First-principles data

Within PBEsol+D3(BJ), SrTlAlTeSe3 (Aem2, No. 39) is found to have a calculated band gap of 0.27 eV.
ordered Ta0.5Nb0.5OI2 (Cm, No. 8) was studied in HSE06+D3, where its volume equals 27.4 Å³ per atom.
NbCu2 (I4/mmm, No. 139) (in the NbNi2 lattice) was studied in DFT (r2SCAN), where its mean distance to the nearest neighbour equals 2.517 Å and its mean distance from the Cu site to its 10 nearest neighbours equals 2.583 Å.
Within MACE-MPA-0 (machine-learned potential), WNbC2 (Pmm2, No. 25) is found to have an energy of formation of -0.17 eV per atom.
Within PET-OMat-S (machine-learned potential), ordered Ga0.5Al0.5As0.5Sb0.5 (R3m, No. 160) (biaxially strained by -2% in the (0001) plane) is found to have an energy relative to the unstrained cell of 8.044 meV/atom and a mean in-plane stress, positive in tension of -2.419 GPa.
Within LDA (VWN), NbMoAl (Imma, No. 74) is found to have a density of states within about 0.2 eV of the Fermi level of 0.725 states/eV per atom.
ordered Cd0.5Zn0.5S (Cm, No. 8) was studied in BEEF-vdW, where its volume equals 23.3 Å³ per atom.
CuCo2Al3 (P4/mmm, No. 123) (in the AgCo2Al3 lattice) was studied in hybrid DFT (HSE06), where its lowest optical phonon at the zone centre (negative if imaginary) equals 77.96 cm⁻¹.